Calculated properties

According to HSE06@PBE, Li₂BiNbO₆ (R-3) (at 6 GPa) has a computed lowest direct band-gap energy E_dir of 3.285 eV.
At the LDA level, B₂NP (P3m1) shows a cell volume per atom of 10 Å³ per atom.
According to MACE-MPA-0 (machine-learned potential), KLaHf₂Se₆ (P4/mmm) has an arithmetic mean of the Voigt and Reuss shear moduli of 23.69 GPa, an isotropic Young's modulus in the Voigt–Reuss–Hill (VRH) scheme of 62.57 GPa, an elastic stiffness constant C11 of 103.5 GPa, an elastic stiffness constant C12 of 31.35 GPa, an elastic stiffness constant C13 of 34.11 GPa and an elastic stiffness constant C33 of 118.3 GPa.
According to PET-OMat-S (machine-learned potential), IrPt₂NiSi₄ (Pm) (+3% biaxial strain in the (100) plane) has an E(ε) − E(0) of 23.81 meV atom⁻¹ and a mean in-plane stress (negative in compression) of 8.354 GPa.